According to r2SCAN, a Ga atom (bonded to 4 O; 3.57 Å from the defect) at an O vacancy (charge 0; the missing O was bonded to 3 Ga; nearest metals Ga at 1.5 Å, Ga at 1.6 Å, Ga at 2.6 Å, Ga at 3.5 Å and Zn at 3.5 Å) in amorphous phase of In-Ga-Zn-O with 1:4:1 cation stoichiometry (remark: such values missed their lab check; a learned potential made the glass; the sign means little, as η is near 1) has a C_Q(⁷¹Ga) of -13.2 MHz and a quadrupolar asymmetry parameter η_Q of 0.97.
At the HSE06 on r²SCAN geometries level, a Ga atom (bonded to 5 O at 1.84 to 2.06 Å) in amorphous gallium zinc oxide with an atomic Ga:Zn ratio of 5:1 (defect-free quenched configuration #4) (remark: such values missed their lab check; a learned potential made the glass) shows a C_Q(⁷¹Ga) of -11.8 MHz.
According to r2SCAN, a Ga atom (bonded to 4 O; 3.77 Å from the defect) at interstitial H (charge -1; as H on metal; nearest metals Zn at 1.7 Å, Zn at 2.0 Å, Zn at 2.4 Å, Zn at 2.5 Å and Zn at 2.9 Å) in amorphous gallium zinc oxide with an atomic Ga:Zn ratio of 1:5 (remark: such values missed their lab check; a learned potential made the glass; usually not the lowest form at this charge; the sign means little, as η is near 1) has a C_Q(⁷¹Ga) of -12.0 MHz and a quadrupolar asymmetry parameter η_Q of 0.92.
According to r2SCAN, a Ga atom (bonded to 4 O and 1 H; to 4 O without the defect; 1.82 Å from the defect) at an O vacancy with one H 2.3 Å away (charge -1; as H on metal; the missing O was bonded to 2 Ga and 1 Zn; the metals nearest to the vacant site are Zn at 1.2 Å, Ga at 1.7 Å, Ga at 2.5 Å, Ga at 3.0 Å and Ga at 3.1 Å) in amorphous gallium zinc oxide with an atomic Ga:Zn ratio of 2:1 (remark: such values missed their lab check; a learned potential made the glass; metals trap two of the electrons) has a C_Q(⁷¹Ga) of -5.3 MHz and a quadrupolar asymmetry parameter η_Q of 0.30.